{"formula": "CaZr2Pt2", "sg": "I4/mmm", "xc": "HSEsol", "mean atomic volume [A^3/atom]": 22.5}